crystal & space group & case & method & result \\
\hline
Ba2Ta2O7 & Cmcm & - & TASK & TASK-calculated energy separation between the lowest direct gap and the fundamental gap 0.00 eV \\
dimorphite (As4S3) & Pnma & temperature: 600, bands: hse06, doping: 21 & Boltzmann transport at a constant relaxation time (r²SCAN's bands fitted to HSE06's, with spin-orbit coupling) & Seebeck coefficient at 600 K and a hole concentration of 10²¹ cm⁻³ in the constant relaxation time approximation 136 μV/K; hole conductivity effective mass at p = 10²¹ cm⁻³ and 600 K 2.93 m₀; Fermi surface complexity factor at a hole concentration of 10²¹ cm⁻³ and 600 K 0.9; power factor S²σ at optimal hole doping at 600 K for a relaxation time of 10 fs 19.4 μW/(cm K²); peak thermoelectric power factor (PF) for holes along the most favourable axis at 600 K with a constant relaxation time of 10 fs 26.3 μW/(cm K²); p-type PF_best/PF_worst at 600 K and the optimal doping for the best axis 1.9 \\
SnSb2 & P-3m1 & - & r²SCAN+rVV10, from the Fermi surface & average unscreened plasma frequency 9.94 eV \\
Au5Si3 & C2 & - & DFT-r2SCAN & mass per unit volume 11.83 g/cc; cohesive energy 3.82 eV/atom; electronic DOS g(E_F) 0.27 per eV per atom \\